Calculated properties

compound; system; theory; remark; result
the reaction CpH* → (Cp)* + H* on Al-terminated Ni2Al3(10-11); -; harmonic transition-state theory on RPBE//rev-vdW-DF2; -; "base-10 logarithm of the forward reaction rate constant in s⁻¹ at 200 °C 7.1; base-10 logarithm of the forward reaction rate constant in s⁻¹ at 300 °C 8.2; base-10 logarithm of the forward reaction rate constant in s⁻¹ at 400 °C 9.0; log10 of the backward rate constant in site⁻¹ s⁻¹ at 300 °C and unit coverages 5.9; common logarithm of the reaction probability per molecule striking the surface from the gas at 300 °C -1.2"
Ti-O bond breaking by acid hydrolysis (H3O⁺, aqueous) in the Ti(OH)3-OTi(OH)3 cluster model of TiO2; 1 further explicit water, etchant at 1 mol/L, hydrolysis; LC-ωPBE-D3(BJ)/SMD//B3LYP-D4; "this method missed its lab check; includes the metal's uptake of water; the metal may hold too few waters; with so few waters the separated reactants lie too high, so the etchant seems too reactive; forms with a further bridge, which can be much lower, were left out"; "complexation free energy at 25 °C (reactant complex minus separated reactants) -21.8 kJ/mol; Gibbs free energy of activation for Ti–O bond cleavage at 25 °C relative to the separated reactants 22.8 kJ/mol; product-complex free energy at 25 °C, referenced to the free reactants 11.8 kJ/mol"